DFT results

monoclinic Mg3PBr3 (space group Pm); PBEsol+D3(BJ) (remark: doubtful); hole mass (harmonic mean over directions): 0.603 m_e
monoclinic Ba3Sr2N2S2 (space group Cm); HSE06 (remark: doubtful); hole mass (harmonic mean over directions): 2.574 m_e
monoclinic Sr2ZnO2Br2 (space group C2/m); r2SCAN (remark: doubtful: two programs disagree under PBEsol); hole mass (harmonic mean over directions): 1.817 m_e
trigonal Na2ThSb2 (space group P-3m1); r2SCAN (remark: doubtful); hole mass (harmonic mean over directions): 0.414 m_e
trigonal ordered MgBe2S1.5Se1.5 (space group P3m1); r2SCAN; hole mass (harmonic mean over directions): 0.567 m_e
SrCd5O6 (space group C2/m); r2SCAN+rVV10 (remark: doubtful); hole mass (harmonic mean over directions): 0.944 m_e
tetragonal K3In2Br5 (space group I4/mmm); LDA; hole mass (harmonic mean over directions): 0.307 m_e
SnSi4C5 (space group I-4m2); PBEsol (remark: doubtful); hole mass (harmonic mean over directions): 0.525 m_e
monoclinic In2SnBr2I2 (space group C2/m); r2SCAN (remark: doubtful); hole mass (harmonic mean over directions): 0.771 m_e
trigonal Zn2Al2Se5 (space group P-3m1); SCAN; hole mass (harmonic mean over directions): 0.594 m_e
tetragonal ordered InP0.6As0.4 (space group I-4m2); TASK; hole mass (harmonic mean over directions): 0.166 m_e
cubic Ac4Se3SCl4 (space group P-43m); r2SCAN (remark: doubtful); hole mass (harmonic mean over directions): 1.220 m_e
LiAg3I4 (space group I-42m); TM; hole mass (harmonic mean over directions): 0.607 m_e
Ca2MgSe3 (space group P-3m1); LDA; hole mass (harmonic mean over directions): 0.377 m_e
monoclinic AgCdAlSe3 (space group Cm); r2SCAN (remark: doubtful); hole mass (harmonic mean over directions): 0.897 m_e
Cs2TlInTe2 (space group Pm), 1 + 1 superlattice; LDA; hole mass (harmonic mean over directions): 0.770 m_e